Computed values

At the vdW-DF level, Cu₃AgI₄ [#215] shows an excess enthalpy over a mechanical mixture of F4̄3m CuI and F4̄3m AgI of 6.376 meV/atom.
At the HSE06 level, CuAg₃I₄ [#215] (remark: doubtful: it includes the strain energy of another functional's geometry) shows an excess enthalpy over a mechanical mixture of F4̄3m CuI and F4̄3m AgI of 4.114 meV/atom.